Calculated properties

compound & symmetry & system & theory & result \\
\hline
RuIr & R-3m & - & DFT (PBEsol) & N(E) within ~0.2 eV of EF 0.887 states/eV per atom; average Fermi velocity 7.055 10⁵ m/s; direction-averaged Drude plasma frequency 9.883 eV; Drude ħω_p (ab-plane component) 10.05 eV; ωp ∥ c 9.529 eV; orientation-averaged ρλ product 4.045 10⁻¹⁶ Ω m² \\
NbMoCo6 & P-6m2 & -1.2% uniaxial strain along [11-20] & DFT (PBE) & N(E) within ~0.2 eV of EF 0.831 states/eV per atom; spin polarization near EF 6.88 %; largest on-site spin moment 0.426 μ_B; strain energy 1.896 meV/atom; uniaxial stress σ (positive in tension) -4.134 GPa \\